DFT results

## Cd2 Mg3 O6 Zn1 [No. 12]
revPBE results
mixing enthalpy with respect to C2/m Mg<sub>5</sub>ZnO<sub>6</sub> and C2/m Cd<sub>5</sub>ZnO<sub>6</sub>: 42.68 meV per atom